Calculated properties

CCSD(T)//ωB97X-D3(BJ) gives gaseous P(OH)3 (name: trihydroxyphosphine) (remark: not checked against measurements) a vertical ionization potential of 10.00 eV, an adiabatic ionization energy (AIE) of 8.90 eV, an adiabatic electron affinity (optimised anion fragmented but still loosely held together) of 0.11 eV and a vertical detachment energy (VDE) of the anion as a loosely bound fragment complex of 0.98 eV. ωB97M-V//ωB97X-D3(BJ) gives gaseous Ge(OEt)4 (name: tetraethoxygermane) (remark: not checked against measurements) a vertical ionization potential of 10.00 eV and an adiabatic ionization energy (AIE) of 9.12 eV.